| Compound | Case | Theory | Remark | Result |
|---|---|---|---|---|
| Ni at the coincidence interface of Rh(111) with Ti(0001) | one solute atom per 1.00 nm², matched at 16:13 surface cells, rotated by 13.9°, Ti strained by 1.6% and 1.6% | r2SCAN | not checked against measurements; an idealized interface, with no sites tried inside the Ti; a lower structure may exist; the conductor would break within itself first | free-surface segregation energy from a substitutional site in bulk Rh (negative if bound) (solute on the Rh fracture surface) -0.20 eV |
| Si-segregated Rh(111)/TiN(001) coincidence interface | one solute atom per 1.00 nm², matched at 16:11 surface cells, rotated by 4.3°, TiN strained by 2.4% and -0.8% | r2SCAN | not checked against measurements; an idealized interface, with no sites tried inside the TiN; the host has moments that may be an artifact | free-surface segregation energy from a substitutional site in bulk Rh (negative if bound) (solute on the Rh fracture surface) -0.54 eV |
| Nb at the Rh(111)/β-Si₃N₄(0001) coincidence interface | one solute atom per 1.56 nm², matched at 25:3 surface cells, rotated by 30°, Si3N4 strained by 2% and 2% | r2SCAN | not checked against measurements; an idealized interface, with no sites tried inside the Si3N4; the host has moments that may be an artifact; the fracture surfaces are metastable | free-surface segregation energy from a substitutional site in bulk Rh (negative if bound) (solute on the Rh fracture surface) -0.46 eV |
| Ta at the Rh(111)/N-terminated wurtzite AlN(000-1) coincidence interface | one solute atom per 0.75 nm², matched at 4:3 surface cells, rotated by 30°, AlN strained by -0.1% and -0.1% | r2SCAN | not checked against measurements; an idealized interface, with no sites tried inside the AlN; includes a transfer of charge that parted faces wouldn't have | free-surface segregation energy from a substitutional site in bulk Rh (negative if bound) (solute on the AlN fracture surface) -1.31 eV |
| W segregant at the N-terminated Rh(111)/WC-type TaN(0001) coincidence interface | one solute atom per 1.00 nm², matched at 16:13 surface cells, rotated by 13.9°, TaN strained by 1.5% and 1.5% | r2SCAN | not checked against measurements; an idealized interface, with no sites tried inside the TaN; the host has moments that may be an artifact; may not be fully relaxed; the fracture surfaces are metastable | free-surface segregation energy from a substitutional site in bulk Rh (negative if bound) (solute on the TaN fracture surface) 0.86 eV |
| sigma-5 (310)[001] symmetric tilt grain boundary in fcc Rh with In impurity | one solute atom per 0.91 nm² | r2SCAN | not checked against measurements | free-surface segregation energy from a substitutional site in bulk Rh (negative if bound) (solute left where the cleavage finds it) -1.34 eV |
| interfacial Ag in the Rh(111)/Al₂O₃(0001) coincidence interface (alpha polymorph of Al₂O₃, Al-terminated) | one solute atom per 0.75 nm², matched at 3:1 surface cells, rotated by 30°, Al2O3 strained by -2.2% and -2.2% | r2SCAN | not checked against measurements; an idealized interface, with no sites tried inside the Al2O3; the cell's two interfaces act on each other across the thin layer; the host has moments that may be an artifact | free-surface segregation energy from a substitutional site in bulk Rh (negative if bound) (solute on the Rh fracture surface) -1.07 eV |